First-principles data

| Crystal | Space group | System | Theory | Remark | Surface energy [J/m2] |
|---|---|---|---|---|---|
| (11-20)-oriented HgMgS2 surface | R-3m | d_slab = 5.9 Å | WC | - | 0.48 |
| (11-20)-oriented AlCuZr surface | P-6m2 | d_slab = 8.4 Å | PET-MAD-S 1.6 (machine-learned potential) | - | 1.92 |
| TiTaNb2C3 | R3m | (11-20) surface, 7.8 Å film | rMS-RPBEl | doubtful: it includes the strain energy of another functional's geometry | 3.26 |
| (1 0 0)-oriented Ir2Ti2Y surface | I4/mmm | d_slab = 6.3 Å | LDA | doubtful: it includes the strain energy of another functional's geometry | 2.03 |
| (0 1 0)-oriented OSn surface | P2_12_12_1 | d_slab = 8.2 Å | r²SCAN+D3(BJ)-ATM | - | 0.61 |
| (1 0 0)-oriented orthorhombic O5V2 surface | Pmmn | d_slab = 5.3 Å | PBEsol | - | 0.32 |
| Mg4PdZn2 | R-3m | (0001) surface, 7.2 Å film | HSE06 | doubtful: it includes the strain energy of another functional's geometry | 0.77 |
| (1 1 0)-oriented CoNi4Pt5 surface | P4/mmm | d_slab = 3.8 Å | AM05 | doubtful: it includes the strain energy of another functional's geometry | 2.71 |